Computed values

Task: estimate the DFT (PBE) result for monoclinic Zn2SnGeN4 (Pc, #7).
Answer: a 5.393 Å, cell length b 5.713 Å, c lattice constant 8.549 Å, theoretical density 6.138 g cm⁻³, mean distance to the closest neighbouring atom 1.951 Å and ∠(a, c) of the conventional cell 129.0 degrees

Task: estimate the DFT (PBE) result for monoclinic ZrGeSi4N8 (Pm, #6) (+3% axial strain along [001] at fixed cross-section).
Answer: strain energy 9.679 meV atom⁻¹ and uniaxial stress σ (positive in tension) 8.584 GPa